porous organosilicate glass (SiCOH) with two methyl groups to three Si (modelled as Si27C18O45H54), one Kr atom, at one cell's bottleneck, centred 2.69 Å from the nearest atom of the undisturbed glass, closest contact Kr to H 2.78 Å, at the transition state by r2SCAN+rVV10 (remark: the glass is a bond-switching model) -> harmonic vibrational frequency of the guest's highest mode with the glass atoms frozen 90 cm^-1, 2nd highest harmonic frequency of the guest (host atoms fixed) 30 cm^-1
standard-density a-SiO₂ network prepared by the bond-switch technique, one CO2 molecule, at one cell's bottleneck, in a ring of 7 Si and 7 O atoms, centred 2.42 Å from the nearest atom of the undisturbed glass, closest contact C to O 2.55 Å, at the transition state by r2SCAN+rVV10 (remark: the glass is a bond-switching model) -> 7th highest harmonic frequency of the guest (host atoms fixed) 180 cm^-1, 8th highest harmonic frequency of the guest (host atoms fixed) 170 cm^-1
low-k organosilicate glass (SiCOH) with a 1:3 CH3:Si ratio (Si₃₀C₁₀O₅₅H₃₀ supercell), one Cl2 molecule, at one cell's bottleneck, in a ring of 13 Si and 13 O atoms, centred 1.66 Å from the nearest atom of the undisturbed glass, closest contact Cl to H 2.61 Å, at the transition state by r2SCAN+rVV10 (remark: the glass is a bond-switching model; a lower path may be missing) -> harmonic vibrational frequency of the guest's highest mode with the glass atoms frozen 560 cm^-1, 2nd highest harmonic frequency of the guest (host atoms fixed) 140 cm^-1, 3rd highest harmonic frequency of the guest (host atoms fixed) 110 cm^-1, 4th highest harmonic frequency of the guest (host atoms fixed) 90 cm^-1, 5th highest harmonic frequency of the guest (host atoms fixed) 90 cm^-1
Si₂₂C₂₂O₃₃H₆₆ supercell representing low-k OSG (SiCOH) with one terminal methyl per Si, one CO2 molecule, at one cell's lowest site, centred 2.37 Å from the nearest atom of the undisturbed glass, closest contact O to H 2.54 Å, at rest by r2SCAN+rVV10 (remark: the glass is a bond-switching model) -> 7th highest harmonic frequency of the guest (host atoms fixed) 80 cm^-1, 8th highest harmonic frequency of the guest (host atoms fixed) 70 cm^-1, 9th highest harmonic frequency of the guest (host atoms fixed) 50 cm^-1
Si₂₈B₆P₄O₇₅ glass (a borophosphosilicate with Si, B and P in the atomic proportions 14:3:2), one CO2 molecule, at one cell's lowest site, centred 2.71 Å from the nearest atom of the undisturbed glass, closest contact C to O 2.77 Å, at rest by r2SCAN+rVV10 (remark: the glass is a bond-switching model) -> harmonic vibrational frequency of the guest's highest mode with the glass atoms frozen 2410 cm^-1, 2nd highest harmonic frequency of the guest (host atoms fixed) 1360 cm^-1, 3rd highest harmonic frequency of the guest (host atoms fixed) 640 cm^-1, 4th highest harmonic frequency of the guest (host atoms fixed) 620 cm^-1, 5th highest harmonic frequency of the guest (host atoms fixed) 170 cm^-1, 6th highest harmonic frequency of the guest (host atoms fixed) 120 cm^-1
SiOCN (amorphous, 11 at% H, model formula Si₄₀O₄₀N₁₈C₁₀H₁₄), one Kr atom, at one cell's bottleneck, in a ring of 9 Si, 2 C, 4 N and 3 O atoms, centred 1.82 Å from the nearest atom of the undisturbed glass, closest contact Kr to H 2.44 Å, at the transition state by r2SCAN+rVV10 (remark: the glass is a bond-switching model) -> harmonic vibrational frequency of the guest's highest mode with the glass atoms frozen 190 cm^-1, 2nd highest harmonic frequency of the guest (host atoms fixed) 120 cm^-1